DFT results

Task: estimate the PBEsol on HSE06 geometries result for Al on Hf's site next to Y on Hf's site in monoclinic HfO2 (space group P21/c) (charge -1, spin 1/2, about C1 symmetry, nucleus: Hf with 7 O at 2.07 to 2.21 Å, 3.17 Å from the atom with the most spin) (remark: this charge is never the stable one; the isotropic part lacks core polarization).
Answer: isotropic hyperfine coupling constant of ¹⁷⁷Hf -7.99 MHz and ¹⁷⁷Hf anisotropic hyperfine parameter b (A∥ = a + 2b) -0.33 MHz